Task: estimate the PBEsol result for In₂Sn₂O₆IBr in Fmmm.
Answer: alloy formation enthalpy from the Pmmm parent compounds InSnO₃Br and InSnO₃I 6.163 meV atom⁻¹